Computed values

At the PBE level, a Ti2NP(11-20) slab (No. 166) (7.9 Å film) shows an E_vac − EF of 4.04 eV. At the r2SCAN level, V substituting for Zr in AlZr (P-6m2) (1 in 18) shows a substitution energy E_sub of 0.48 eV. At the WC level, a Cd2ZnSeTe2(11-20) slab (No. 156) (4.4 Å film) shows a calculated band gap Eg of 2.30 eV. According to r2SCAN, WIrO4 (No. 65) has a density of electronic states g(E) within roughly 0.2 eV on either side of the Fermi level of 0.240 states/eV per atom. According to SevenNet-0 (machine-learned potential), SnCSi (No. 156) has a ΔHf of 0.54 eV atom⁻¹. At the r2SCAN level, a V_O⁰ center (next to 2 Ge and 1 Si) in GeSiO4 (No. 65) (48-atom cell, from the pure elements) shows a formation enthalpy of 4.97 eV. At the PET-OMAD-S (machine-learned potential) level, Cu2BiSbS4 (Pmn21) shows a transverse elastic wave velocity in the polycrystal of 2.070 km s⁻¹ and a Debye characteristic temperature from elastic data of 251.5 K. At the HSE06@PBE level, a diamond cubic elemental silicon(001) slab (No. 227) (21.7 Å film, hydrogen-capped) shows an electron affinity (EA) of 3.71 eV. According to HSE06@PBE, Cd2ZnTe3 (No. 44) has a calculated band gap Eg of 1.51 eV. At the PBE level, a phenacite-type trigermanium tetranitride(0001) slab (7.7 Å film) shows a calculated smallest direct gap of 0.749 eV. According to non-SCC DFTB (tight binding), a CSi2(010) slab (No. 12) (6.5 Å film) has a specific surface energy of 1.58 J/m². At the PET-MAD-S 1.6 (machine-learned potential) level, the (110) surface of Hf4TiN5 (I4/mmm) (6.7 Å film) shows a specific surface energy of 1.43 J/m².